First-principles data

Formula; Case; Theory; Remark; Geometric thickness (center to center of the outermost atoms) [Å]; Center-to-center interlayer distance [Å]
Tl2O; 2D form, bilayer, 0° twist, Tl atop O; r²SCAN; doubtful; 9.621; 6.585